crystal & system & theory & remark & adsorption energy before reaction (negative if bound) [eV] & reaction energy from separated reactants to separated products [eV] & energy of reaction from isolated reactants to isolated products, at the best site identified [eV] & reaction energy ΔE, separated reactants → adsorbed products (before desorption) [eV] & energy cost of desorbing the gaseous product from the surface [eV] \\
\hline
α-cristobalite SiO$_{2}$(101) surface with a single-silanol density of 4.9 nm⁻² & reaction O-SiMe3* + AlMe3 → O-AlMe2* + SiMe4 (inhibitor's displacement; following O-H* + SiMe3(NMe2) → O-SiMe3* + HNMe2; the grafted Si is bonded to one O of the surface), periodic surface cell, 1.63 nm² & rev-vdW-DF2//r2SCAN+rVV10 & not checked against measurements & -1.01 & -0.84 & -1.01 & -1.20 & 0.37 \\